Calculated properties

OFR2 gives Cr$_{12}$Ga$_{2}$Sn (space group I4/m) (remark: doubtful: it includes the strain energy of another functional's geometry) an energy of mixing ΔE$_{mix}$ (reference states: Cr$_{4}$Sn and Cr$_{4}$Ga, both in space group I4/m) of 1.819 meV atom⁻¹.